- FeCuBi2O6 (R3): DFT (PBEsol) (remark: not the ground state) maximum spin magnetic moment on a single atom 2.053 μ_B
- Ti7WO16 (P1): DFT (PBEsol) maximum spin magnetic moment on a single atom 0.555 μ_B
- Sr4RuGaO8 (Cmmm): DFT (PBEsol) (remark: not the ground state) maximum spin magnetic moment on a single atom 1.577 μ_B
- TiCoPtGa (R3m): DFT (PBEsol) maximum spin magnetic moment on a single atom 1.263 μ_B
- RuTlF6 (R-3m): hybrid DFT (HSE06) maximum spin magnetic moment on a single atom 1.895 μ_B
- Mg5Zn3O8 (F222), neutral Mg vacancy (site 1 of 3), 32-atom cell: MS1 maximum spin magnetic moment on a single atom 0.258 μ_B
- Tl3TiOF5 (P1), point defect Nb(Ti), 1/4 substitution: hybrid DFT (HSE06) (remark: doubtful: two programs disagree under PBEsol) maximum spin magnetic moment on a single atom 0.495 μ_B
- SrLa2O4 (Cmcm), point defect Ba(La), 12.5% Ba substitution: DFT (r2SCAN) (remark: doubtful: the cells may differ in a second way, such as a distortion that only some of them made, so their differences needn't come from the stated change) maximum spin magnetic moment on a single atom 0.206 μ_B